Simulation summary

| Formula | Symmetry | Case | Theory | Result |
|---|---|---|---|---|
| LiAl3 | Cmmm | on the lattice of ZnAl3 | r2SCAN meta-GGA | e-ph coupling constant 0.484; electronic MFP λ_e (T = 300 K) 14.43 nm |
| Pt3Si | Pm-3m | - | r²SCAN+rVV10 | density of states N(E) averaged over approximately E_F ± 0.2 eV 0.346 states/eV per atom; average Fermi velocity 3.473 10⁵ m/s; direction-averaged Drude plasma frequency 2.893 eV; direction-averaged resistivity scaling figure of merit (ρ_0λ) 22.88 10⁻¹⁶ Ω m² |